Computed values

compound; symmetry; method; remark; alloy formation enthalpy from the F4̄3m parent compounds GaP and BP [meV atom⁻¹]
GaBP₂; P4̄m2, #115; PBEsol; doubtful: the cell and its end members may not have kept one structure; 218.0